First-principles data

1. cubic rhenium trioxide in Pm-3m, No. 221, r2SCAN structure: DFT-r2SCAN ρλ at constant λ 12.9 ×10⁻¹⁶ Ω m²
2. hexagonal Al5W in P6322, No. 182, r2SCAN structure: DFT-r2SCAN resistivity–mean free path product for transport along a, constant-λ approximation 22.9 ×10⁻¹⁶ Ω m², ρλ along the c axis at constant λ 29.0 ×10⁻¹⁶ Ω m², resistivity-mean free path product ρλ in the constant-λ approximation (from the orientationally averaged conductivity) 24.6 ×10⁻¹⁶ Ω m²
3. orthorhombic Na2In in C2221, No. 20, r2SCAN structure, axes a < c < b: DFT-HSE06 (remark: its Fermi surface is small, so slight doping could change this greatly) resistivity–mean free path product for transport along a, constant-λ approximation 308 ×10⁻¹⁶ Ω m², ρ₀λ product along b (constant mean free path approximation) 422 ×10⁻¹⁶ Ω m², ρλ along the c axis at constant λ 272 ×10⁻¹⁶ Ω m², resistivity-mean free path product ρλ in the constant-λ approximation (from the orientationally averaged conductivity) 323 ×10⁻¹⁶ Ω m²
4. Ba2NiSi3 in P-62m, r2SCAN structure: r2SCAN+SOC resistivity–mean free path product for transport along a, constant-λ approximation 75.9 ×10⁻¹⁶ Ω m², ρλ along the c axis at constant λ 13.4 ×10⁻¹⁶ Ω m², resistivity-mean free path product ρλ in the constant-λ approximation (from the orientationally averaged conductivity) 29.7 ×10⁻¹⁶ Ω m²
5. CaNi2Ge2 in I4/mmm: DFT-HSE06 (remark: not checked against measurements; this method has a lower state, which isn't used) resistivity–mean free path product for transport along a, constant-λ approximation 9.14 ×10⁻¹⁶ Ω m², ρλ along the c axis at constant λ 11.0 ×10⁻¹⁶ Ω m², direction-averaged ρ₀λ product (constant mean free path approximation) 9.68 ×10⁻¹⁶ Ω m²
6. hexagonal NaPt3B in P6/mmm, No. 191, r2SCAN structure: DFT-PBEsol resistivity–mean free path product for transport along a, constant-λ approximation 13.6 ×10⁻¹⁶ Ω m², ρλ along the c axis at constant λ 11.9 ×10⁻¹⁶ Ω m², resistivity-mean free path product ρλ in the constant-λ approximation (from the orientationally averaged conductivity) 13.0 ×10⁻¹⁶ Ω m²
7. hexagonal GeNb3S6 in P63/mcm, No. 193, r2SCAN structure: DFT-r2SCAN resistivity–mean free path product for transport along a, constant-λ approximation 24.3 ×10⁻¹⁶ Ω m², ρλ along the c axis at constant λ 300 ×10⁻¹⁶ Ω m², resistivity-mean free path product ρλ in the constant-λ approximation (from the orientationally averaged conductivity) 35.0 ×10⁻¹⁶ Ω m²
8. trigonal ditantalum nitride (Ta2N) in P-3m1, No. 164: r2SCAN+SOC (remark: not checked against measurements) resistivity–mean free path product for transport along a, constant-λ approximation 12.5 ×10⁻¹⁶ Ω m², ρλ along the c axis at constant λ 7.92 ×10⁻¹⁶ Ω m², direction-averaged ρ₀λ product (constant mean free path approximation) 10.5 ×10⁻¹⁶ Ω m²
9. tetragonal thallium monotelluride (TlTe) in I4/mcm, No. 140, r2SCAN structure: DFT-r2SCAN (remark: without dispersion, so weakly bound layers or chains may lie too far apart) resistivity–mean free path product for transport along a, constant-λ approximation 128 ×10⁻¹⁶ Ω m², ρλ along the c axis at constant λ 25.6 ×10⁻¹⁶ Ω m², resistivity-mean free path product ρλ in the constant-λ approximation (from the orientationally averaged conductivity) 54.9 ×10⁻¹⁶ Ω m²
10. hexagonal Nb5N6 in P63/mcm, No. 193, r2SCAN structure: r2SCAN+SOC resistivity–mean free path product for transport along a, constant-λ approximation 21.1 ×10⁻¹⁶ Ω m², ρλ along the c axis at constant λ 15.1 ×10⁻¹⁶ Ω m², resistivity-mean free path product ρλ in the constant-λ approximation (from the orientationally averaged conductivity) 18.6 ×10⁻¹⁶ Ω m²
11. tetragonal MgPt5P in P4/mmm, No. 123, r2SCAN structure: LAK resistivity–mean free path product for transport along a, constant-λ approximation 15.4 ×10⁻¹⁶ Ω m², ρλ along the c axis at constant λ 14.8 ×10⁻¹⁶ Ω m², resistivity-mean free path product ρλ in the constant-λ approximation (from the orientationally averaged conductivity) 15.2 ×10⁻¹⁶ Ω m²
12. cubic Lu3Ni6Si2 in Im-3m, No. 229, r2SCAN structure: DFT-r2SCAN ρλ at constant λ 50.8 ×10⁻¹⁶ Ω m²